First-principles data

[r2SCAN] cubic HgMg3O4 (Pm-3m): bulk modulus = 154 GPa
[r2SCAN+rVV10] Bi5CuS8 (C2/m): magnetic moment = 0.00 μB per atom
[r2SCAN+rVV10] monoclinic Ni7Fe5 (C2/m): volume = 11.0 Å³ per atom
[r2SCAN] orthorhombic Ag2S3 (Fdd2): density = 4.39 g/cm³, energy above competing phases = 85 meV/atom, cohesive energy = 2.91 eV/atom
[r2SCAN] tetragonal Al2SbP(110) (P-4m2): surface energy = 0.92 J/m²
[HSE06] NaYO2 (C2/c): calculated least direct gap = 5.96 eV, calculated band gap with spin-orbit coupling = 5.94 eV
[r2SCAN] tetragonal CoMo2 (I4/mcm): shear modulus = 118 GPa, Young's modulus = 306 GPa
[r2SCAN] rhombohedral Ga2Zn3Cu4 (R-3m): volume = 13.6 Å³ per atom
[LDA] hexagonal Ga5Ca (P6/mmm): bulk modulus = 57 GPa, shear modulus = 4 GPa, Young's modulus = 11 GPa
[r2SCAN] monoclinic Ti8C2N3 (C2/m): surface energy of the lowest termination of the easiest face = 1.97 J/m², work function of the lowest termination of the easiest face = 3.61 eV
[r2SCAN+rVV10] tetragonal SnHgCuAgTe4(101) (I-4): surface energy = 0.42 J/m²
[r2SCAN+U+rVV10] monoclinic Mg5CuO6 (C2/m): formation energy = -2.65 eV per atom
[r2SCAN+rVV10] Tl4ZrS4 (P-1): shear modulus = 16 GPa, Young's modulus = 41 GPa
[PBEsol] tetragonal FeTi4Sb2 (I4/mcm): bulk modulus = 98 GPa
[r2SCAN+rVV10] rhombohedral Ca2PI (R-3m): density = 3.38 g/cm³, energy above competing phases = -67 meV/atom, cohesive energy = 4.00 eV/atom
[HSE06] cubic MgEr2S4 (Fd-3m) (remark: 4f levels left out): calculated least direct gap = 2.79 eV
[PBEsol] tetragonal ReLa2O5 (I4/m): density = 7.67 g/cm³, energy above competing phases = -32 meV/atom
[r2SCAN] tetragonal MoTi4C5 (I4/m): magnetic moment = 0.00 μB per atom
[r2SCAN] monoclinic Ti2NpO6(20-1) (C2/m) (remark: on (20−1), C next to Ti, H to O): energy of CH4's fragments side by side in r2SCAN = 0.61 eV
[r2SCAN] Y2Ge3O9 (P63/m) (remark: without LO-TO splitting): highest zone-center phonon = 923 cm⁻¹
[DD-RSH-CAM with spin-orbit coupling] magnesium metagermanate ilmenite: calculated excess of the least direct gap over the band gap by DD-RSH-CAM = 0.11 eV
[r2SCAN] Ti2MoC2 (C2/m), (010) surface: work function = 3.94 eV
[r2SCAN] orthorhombic MoHfN2 (Pnma): density = 11.59 g/cm³, energy above competing phases = 15 meV/atom, cohesive energy = 6.65 eV/atom, states at Fermi level = 0.25 per eV per atom
[r2SCAN+rVV10] Nd3ZnO (Cmcm), (001) surface: work function = 2.71 eV
[HSE06] CuMnO2 (C2/m): calculated least direct gap = 2.48 eV
[r2SCAN] tetragonal Cu4Pd15Sc (P4/mmm), interstitial N atom (N_{i}): binding energy of one added N atom = -1.06 eV, volume that one added N atom takes up = 8.6 Å³, change of the cell's net moment with one N atom added = 0.00 μB
[r2SCAN+rVV10] orthorhombic NaKS3 (Cmc2_1): magnetic moment = 0.00 μB per atom
[HSE06] cubic NbSnSrNaO6 (F-43m): calculated least direct gap = 5.03 eV
[r2SCAN] tetragonal aluminum antimonate(310) (I4_1md) (remark: may be polar): surface energy = 1.68 J/m²
[r2SCAN+rVV10] monoclinic Sc3BiS6(101) (P2_1/m): ionization energy = 5.43 eV
[r2SCAN] hexagonal GaCu3 (P6_3/mmc): volume = 12.1 Å³ per atom
[r2SCAN] pseudowollastonite-type strontium metasilicate, interstitial N atom (N_{i}): volume that one added N atom takes up = 12.0 Å³, change of the cell's net moment with one N atom added = 1 μB